Computed values

Formula	System	Theory	Remark	Dissociation energy (T = 0 K) [eV]
gas-phase dissociation HCOOMe⁺ → CH3OCO + H⁺	parent molecule: methyl formate	ωB97M-V//ωB97X-D3(BJ)	not checked against measurements	7.02
the gas-phase dissociation AlH(SMe)⁻ → Al(SMe) + H⁻	-	ωB97M-V//ωB97X-D3(BJ)	not checked against measurements	2.47
the gas-phase dissociation ZnEt2(py)⁺ → ZnEt(py)⁺ + C2H5	py: pyridine	ωB97M-V//ωB97X-D3(BJ)	not checked against measurements	0.52
gas-phase dissociation HfCp(OH)3⁻ → HfCp(OH)2⁻ + OH	-	ωB97M-V//ωB97X-D3(BJ)	not checked against measurements; the ion is at best metastable	4.51
CH2 elimination from gaseous C2H3Cl⁺ yielding CHCl⁺	parent molecule: chloroethylene	ωB97M-V//ωB97X-D3(BJ)	not checked against measurements	6.42
gas-phase dissociation InMe3(OMe2)⁻ (in loosely held pieces) → InMe2(OMe2)⁻ (as loosely held pieces) + CH3	-	ωB97M-V//ωB97X-D3(BJ)	not checked against measurements; the ion is at best metastable; a dipole-bound anion wouldn't show in this basis	1.71
gas-phase decomposition of the CoF(OH)⁻ anion to OH⁻ and neutral CoF	-	ωB97M-V//ωB97X-D3(BJ)	not checked against measurements; a ground state's spin is unsure; spin-contaminated	4.12
gas-phase dissociation InF3(OMe2)⁺ (in loosely held pieces) → InF3 + Me2O⁺	-	ωB97M-V//ωB97X-D3(BJ)	not checked against measurements	0.52
cleavage of free CoCl2(NH2)⁺ into CoCl(NH2) and Cl with the charge retained on the Cl fragment	-	ωB97M-V//ωB97X-D3(BJ)	not checked against measurements	5.31
OsOF⁺ formation from gaseous OsO2F⁺ by neutral loss of O	-	ωB97M-V//ωB97X-D3(BJ)	not checked against measurements; a ground state's spin is unsure; spin-contaminated	5.09
cleavage of free SnClI3⁺ into SnI3 and Cl with the charge retained on the Cl fragment	-	ωB97M-V//ωB97X-D3(BJ)	not checked against measurements	6.99
gas-phase dissociation GeMe2(NH2)⁻ → GeMe(NH2)⁻ + CH3	-	ωB97M-V//ωB97X-D3(BJ)	not checked against measurements	2.77
gas-phase dissociation SiF3(OSiMe3)⁻ → SiF3⁻ + OSiMe3	-	ωB97M-V//ωB97X-D3(BJ)	not checked against measurements; the ion is at best metastable; a dipole-bound anion wouldn't show in this basis	3.07
the gas-phase dissociation WCl4(OH)⁺ → WCl3(OH) + Cl⁺	-	ωB97M-V//ωB97X-D3(BJ)	not checked against measurements	7.52
cleavage of free AsOF⁺ into AsF and O with the charge retained on the O fragment	-	ωB97M-V//ωB97X-D3(BJ)	not checked against measurements	8.02
the gas-phase dissociation GaOBr⁻ → GaBr + O⁻	-	ωB97M-V//ωB97X-D3(BJ)	not checked against measurements; unsure, as CCSD(T) disagrees	3.35
gas-phase dissociation WCp2H⁻ → WCpH + Cp⁻	-	ωB97M-V//ωB97X-D3(BJ)	not checked against measurements	4.13
gas-phase dissociation AlMe3(PH3)⁺ → AlMe2(PH3)⁺ + CH3	-	ωB97M-V//ωB97X-D3(BJ)	not checked against measurements	0.57
H2O elimination from gaseous ZnCl2(OH2)⁺ yielding ZnCl2⁺	-	ωB97M-V//ωB97X-D3(BJ)	not checked against measurements	1.88
gas-phase dissociation tBuCl⁻ (in loosely held pieces) → CH3CCl(CH2)CH3 + H⁻	parent molecule: tert-butyl chloride	ωB97M-V//ωB97X-D3(BJ)	not checked against measurements	3.84
the gas-phase dissociation BH(NH2)2⁺ → B(NH2)2⁺ + H	-	ωB97M-V//ωB97X-D3(BJ)	not checked against measurements	0.93
gas-phase dissociation SiMe3(SMe)⁺ → SiMe3⁺ + SMe	-	ωB97M-V//ωB97X-D3(BJ)	not checked against measurements	1.64
fragmentation of gas-phase NbO(OH)⁺ to OH⁺ and neutral NbO	-	ωB97M-V//ωB97X-D3(BJ)	not checked against measurements	10.39
gas-phase dissociation Si2Cl6⁻ → SiCl3⁻ + SiCl3	-	ωB97M-V//ωB97X-D3(BJ)	not checked against measurements	1.54
the gas-phase dissociation SiBr(OMe)⁻ → Si(OMe)⁻ + Br	-	ωB97M-V//ωB97X-D3(BJ)	not checked against measurements	4.10
gas-phase dissociation SiCpCl2⁻ → SiCpCl + Cl⁻	-	ωB97M-V//ωB97X-D3(BJ)	not checked against measurements	1.58
gas-phase dissociation TaCl(OMe)⁺ → TaCl + OCH3⁺ (rearranged)	-	ωB97M-V//ωB97X-D3(BJ)	not checked against measurements; a ground state's spin is unsure	5.22
breakup of the free negative ion CBr3I⁻ into CBr2I and Br⁻ fragments	-	ωB97M-V//ωB97X-D3(BJ)	not checked against measurements	0.78
gas-phase dissociation PCl2(SMe)⁺ → PCl(SMe) + Cl⁺	-	ωB97M-V//ωB97X-D3(BJ)	not checked against measurements	7.38
the gas-phase dissociation Si(OMe)3(OAc)⁻ → Si(OMe)2(OAc) + OCH3⁻	-	ωB97M-V//ωB97X-D3(BJ)	not checked against measurements; the ion is at best metastable	3.08
gas-phase dissociation RhCp⁻ → Rh + Cp⁻	-	ωB97M-V//ωB97X-D3(BJ)	not checked against measurements; a ground state's spin is unsure; an atom's spin-orbit lowering may be too small	2.02
gas-phase dissociation Sn(OH)(Me-amd)⁻ (rearranged) → Sn(OH)⁻ + Me-amd	Me-amd: N,N'-dimethylacetamidinato	ωB97M-V//ωB97X-D3(BJ)	not checked against measurements	2.90